DFT results

With DFT-PBE, we obtain for L11 CuPt (uniaxially strained by +1% along [0001]) a mean ε$_{trans}$ of -0.235 %. With PBE+D3(BJ), we obtain for MoReS2Se2 (P-6m2) (+0.5% uniaxial strain along [1-100]) a mean ε$_{trans}$ of -0.113 %. With DFT-PBE, we obtain for hexagonal C$_{4}$HfNb$_{2}$Ta (P$\bar{6}$m2) (uniaxially strained by -2.25% along [0001]) a mean ε$_{trans}$ of 0.427 %. Calculations on rhombohedral HfLi$_{2}$O$_{6}$W (R3) (uniaxially strained by -3% along [0001]) with DFT-PBE yield a mean ε$_{trans}$ of 0.938 %. Calculations on trigonal GaIn$_{3}$Se$_{3}$Te (P3m1) (uniaxially strained by -1.2% along [1$\bar{1}$00]) with PBE+D3(BJ) yield a mean ε$_{trans}$ of 0.338 %. With DFT-PBEsol, we obtain for GaIn5N6 (P3m1) (-1.2% uniaxial strain along [0001]) a mean ε$_{trans}$ of 0.345 %. Calculations on wurtzite OZn (uniaxially strained by +1% along [11$\bar{2}$0]) with DFT-PBEsol yield a mean ε$_{trans}$ of -0.371 %. With DFT-PBE, we obtain for rhombohedral Al$_{4}$C$_{3}$ (uniaxially strained by -1% along [0001]) a mean ε$_{trans}$ of 0.126 %. Calculations on FePt2Ni (P4/mmm) (+1.2% uniaxial strain along [001]) with DFT-PBE yield a mean ε$_{trans}$ of -0.372 %. With DFT-PBEsol, we obtain for Pb2HfNbO6 (P4/mmm) (-1% uniaxial strain along [001]) a mean ε$_{trans}$ of 0.257 %. With DFT-PBEsol, we obtain for hexagonal LiO (P6$_{3}$/mmc) (uniaxially strained by +0.5% along [11$\bar{2}$0]) a mean ε$_{trans}$ of -0.089 %. With DFT-r2SCAN, we obtain for W2MoO9 (P-3m1) (+3% uniaxial strain along [0001]) a mean ε$_{trans}$ of -1.085 %. With DFT-PBEsol, we obtain for Pt3In5Al (P3m1) (-1% uniaxial strain along [0001]) a mean ε$_{trans}$ of 0.367 %. Calculations on Ca2Cd6SiGe (P4mm) (-0.8% uniaxial strain along [001]) with DFT-PBEsol yield a mean ε$_{trans}$ of 0.294 %. Calculations on hexagonal ordered NiSe$_{0.5}$S$_{0.5}$ (P$\bar{6}$m2) (uniaxially strained by +2% along [1$\bar{1}$00]) with DFT-PBE yield a mean ε$_{trans}$ of -0.786 %. With PBE+D3(BJ), we obtain for tetragonal CdGeS$_{2}$ (I4/mcm) (uniaxially strained by +0.75% along [001]) a mean ε$_{trans}$ of -0.212 %. With DFT-PBEsol, we obtain for trigonal Al$_{2}$As$_{3}$In$_{4}$Sb$_{3}$ (P3m1) (uniaxially strained by -1.6% along [11$\bar{2}$0]) a mean ε$_{trans}$ of 0.458 %. Calculations on trigonal AuCoCu$_{2}$Sn$_{4}$ (P3m1) (uniaxially strained by -1% along [11$\bar{2}$0]) with DFT-PBE yield a mean ε$_{trans}$ of 0.347 %. With DFT-PBE, we obtain for tetragonal BrClLi$_{6}$O$_{2}$ (P4/mmm) (uniaxially strained by +1.2% along [001]) a mean ε$_{trans}$ of -0.313 %. Calculations on trigonal C$_{6}$Si$_{5}$Ti (P3m1) (uniaxially strained by +0.5% along [11$\bar{2}$0]) with DFT-PBEsol yield a mean ε$_{trans}$ of -0.091 %. Calculations on hexagonal Al$_{3}$C$_{4}$Ta$_{2}$ (P6$_{3}$/mmc) (uniaxially strained by +1% along [1$\bar{1}$00]) with DFT-r2SCAN yield a mean ε$_{trans}$ of -0.257 %. Calculations on hexagonal CdTe (P6$_{4}$22) (uniaxially strained by -1% along [0001]) with DFT-PBEsol yield a mean ε$_{trans}$ of 0.440 %. Calculations on InGa3Se2S2 (P3m1) (-3% uniaxial strain along [1-100]) with PBE+D3(BJ) yield a mean ε$_{trans}$ of 0.696 %. Calculations on rhombohedral Li$_{2}$NbO$_{6}$Ta (R$\bar{3}$) (uniaxially strained by +1% along [11$\bar{2}$0]) with DFT-PBEsol yield a mean ε$_{trans}$ of -0.214 %.